{"formula": "cubic CdHgCs₂Cl₆", "sg": "Fm3̄m", "xc": "r2SCAN+rVV10", "E(VB) − E(VB−1) [eV]": 0.00}
{"formula": "orthorhombic AgYF₄", "sg": "Cmmm", "xc": "DFT (r2SCAN)", "E(VB) − E(VB−1) [eV]": 0.29}